First-principles data

Crystal & Symmetry & System & Method & V/N [Å3/atom] \\
\hline
hexagonal baria (BaO) & P6₃/mmc & wurtzite starting geometry & LDA & 23.6 \\